DFT results

crystal	space group	case	functional	specific surface energy [J/m²]
Y<sub>4</sub>PdAg<sub>2</sub>Ga	R-3m	(0001) face, a half-occupied layer of Pd termination above Y	DFT (r2SCAN)	1.20
La<sub>4</sub>PSe<sub>3</sub>	Cmmm	(110) face, a half-occupied layer of Se termination above 2 La	r2SCAN+rVV10	1.28